Calculated properties

When the (111) surface of NbW in Fd-3m (14.8 Å film) is calculated with HSE06, the DOS near E_F (about ±0.2 eV) is 0.671 states/eV per atom.
We ran PBEsol on Sc4Ir2Si in R-3m, no. 166 and found that its DOS near E_F (about ±0.2 eV) is 0.485 states/eV per atom, its polycrystalline shear modulus in the Voigt-Reuss-Hill approximation is 39.66 GPa, its Young's modulus (Voigt–Reuss–Hill average) is 107.7 GPa, its elastic modulus C11 is 173.7 GPa, its elastic modulus C12 is 118.7 GPa and its elastic modulus C13 is 94.48 GPa.
When a (11-20) slab of ScVB4 in P6/mmm, no. 191 (d_slab = 4.5 Å) is calculated with HSE06, the DOS near E_F (about ±0.2 eV) is 0.360 states/eV per atom.
We ran r2SCAN on a (10-11) slab of YGa3 in R-3m, no. 166 (d_slab = 10.4 Å) and found that its DOS near E_F (about ±0.2 eV) is 0.387 states/eV per atom.
When a (001) slab of Zr4NbC4 in I4/m, no. 87 (d_slab = 9.3 Å) is calculated with r²SCAN+SOC, the DOS near E_F (about ±0.2 eV) is 0.414 states/eV per atom.
When a (010) slab of La3Co2Ge4 in C2/m, no. 12 (d_slab = 6.2 Å) is calculated with BEEF-vdW, the DOS near E_F (about ±0.2 eV) is 0.859 states/eV per atom.
We ran optPBE-vdW on a (001) slab of Ir2Co in C2/m, no. 12 (d_slab = 12.0 Å) and found that its DOS near E_F (about ±0.2 eV) is 1.389 states/eV per atom, its spin polarization ratio near the Fermi energy is -4.16 % and its highest spin magnetic moment among all atomic sites is 1.579 μB.
When a slab cut parallel to the (001) plane of TaSn (~11 Å thick, outermost Sn replaced by Ga) is calculated with HSE06, the DOS near E_F (about ±0.2 eV) is 0.394 states/eV per atom.
We ran r²SCAN+D3(BJ)-ATM on a (101) slab of TiAu2 in I4/mmm, no. 139 (d_slab = 12.7 Å) and found that its DOS near E_F (about ±0.2 eV) is 0.580 states/eV per atom, its spin polarization ratio near the Fermi energy is 19.73 % and its highest spin magnetic moment among all atomic sites is 0.658 μB.
We ran PBEsol on a (101) slab of FeIn2S4 (iron thioindate) in I-42m, no. 121 (d_slab = 14.8 Å) and found that its DOS near E_F (about ±0.2 eV) is 0.332 states/eV per atom, its spin polarization ratio near the Fermi energy is -99.91 % and its highest spin magnetic moment among all atomic sites is 3.071 μB.
When a (001) slab of Sr2CaAu in Pnma, no. 62 (d_slab = 10.7 Å) is calculated with r2SCAN, the DOS near E_F (about ±0.2 eV) is 0.870 states/eV per atom.
When a (100) slab of CrRu2 in Pnma, no. 62 (d_slab = 7.7 Å) is calculated with PBEsol, the DOS near E_F (about ±0.2 eV) is 1.167 states/eV per atom.
When CaScCu2Ga2 in P-3m1, no. 164 is calculated with vdW-DF, the DOS near E_F (about ±0.2 eV) is 0.484 states/eV per atom.
When a (100) slab of LaYSbO2 in I4mm, no. 107 (d_slab = 5.9 Å) is calculated with HSE06, the DOS near E_F (about ±0.2 eV) is 0.204 states/eV per atom.
We ran PBEsol on ScTi4Rh5 in P4/mmm and found that its DOS near E_F (about ±0.2 eV) is 1.030 states/eV per atom, its polycrystalline shear modulus in the Voigt-Reuss-Hill approximation is 55.62 GPa, its Young's modulus (Voigt–Reuss–Hill average) is 152.1 GPa, its elastic modulus C11 is 270.0 GPa, its elastic modulus C12 is 134.1 GPa and its elastic modulus C13 is 164.9 GPa.
We ran HSE06 on a (100) slab of CaZn2GaAl in Imm2, no. 44 (d_slab = 8.1 Å) (remark: doubtful) and found that its DOS near E_F (about ±0.2 eV) is 0.310 states/eV per atom.
When a (001) slab of ZrIr2Si in Cmcm, no. 63 (d_slab = 13.8 Å) is calculated with v2-sregTM, the DOS near E_F (about ±0.2 eV) is 0.670 states/eV per atom.
When a free-standing 2D crystal of ZrTe2 (zirconium(IV) telluride) in R-3m, no. 166 (1 monolayer) is calculated with HSE06+D3(BJ), the DOS near E_F (about ±0.2 eV) is 0.168 states/eV per atom.
We ran HSE12s on a (10-10) slab of Rh2NiZn3 in P-3m1, no. 164 (d_slab = 10.8 Å) and found that its DOS near E_F (about ±0.2 eV) is 0.445 states/eV per atom.
When a slab cut parallel to the (11-20) plane of La3ZnN (~11 Å thick, indexed on the ordered crystal's axes) is calculated with SG4, the DOS near E_F (about ±0.2 eV) is 0.925 states/eV per atom.
When Y5RuAg4 in P4/mmm, no. 123 is calculated with r2SCAN, the DOS near E_F (about ±0.2 eV) is 0.602 states/eV per atom.
We ran HSE06 on a (0001) slab of CoNi3Cu2 in P-3m1, no. 164 (d_slab = 18.2 Å) and found that its DOS near E_F (about ±0.2 eV) is 0.256 states/eV per atom, its spin polarization ratio near the Fermi energy is 3.43 % and its highest spin magnetic moment among all atomic sites is 2.176 μB.
When a (100) slab of HfZrAs2S2 in Imm2, no. 44 (d_slab = 5.3 Å) is calculated with optB88-vdW (remark: doubtful), the DOS near E_F (about ±0.2 eV) is 0.401 states/eV per atom.
We ran LDA on a free-standing 2D crystal of Ti2Sn3S6Se4 in C2/m, no. 12 (2L) and found that its DOS near E_F (about ±0.2 eV) is 0.179 states/eV per atom.